Q: What does r2SCAN+rVV10 give for the reaction O-InMe(dmp)* + H2O → O-In(OH)(dmp)* + CH4 (co-reactant's ligand exchange; following O-H* + InMe2(dmp) → O-InMe(dmp)* + CH4; the grafted In is bonded to one O of the surface; dmp = 3-dimethylaminopropyl) on α-cristobalite SiO2(101) with a single-silanol density of 4.9 nm⁻² (cell area 1.63 nm²)?
A: The highest occupied level of the slab relative to the vacuum level after the reaction and removal of any gaseous product is -6.11 eV, the vacuum-referenced LUMO level of the slab after the step and desorption of any gaseous product is -1.04 eV and the change in outward dipole moment per cell from the pre-reaction to the post-reaction surface (any gaseous product removed) is 0.23 e Å.